r2SCAN predicts that silver on the rhodium site (site 2 of 5) in Rh14FeMo [P4/mmm, No. 123] (1 in 28) (remark: doubtful) has a unit-cell edge length a of 5.401 Å, a c-axis length of 7.601 Å, an average of the 12 shortest interatomic distances from the doping site of 2.751 Å and a volumetric strain based on volume per atom of 0.697 %.

r2SCAN predicts that WHfO4 [Cmmm, No. 65] has a unit-cell edge length a of 6.764 Å, a unit cell dimension b of 6.935 Å, a c-axis length of 3.049 Å, a mass per unit volume of 9.900 g/cm3, an average nearest-neighbor distance ⟨dNN⟩ of 2.031 Å and a minimum atomic pair distance r_min of 2.004 Å.

r2SCAN gives carbon on the arsenic site in In4P2AsSb [I-4, No. 82] (1 in 5) a unit-cell edge length a of 6.060 Å, a c-axis length of 12.10 Å, an average of the 4 shortest interatomic distances from the doping site of 2.235 Å and a volumetric strain based on volume per atom of -2.712 %.

r2SCAN gives Ag4LaMg2Ca [R-3m, No. 166] a unit-cell edge length a of 5.096 Å and a c-axis length of 24.26 Å.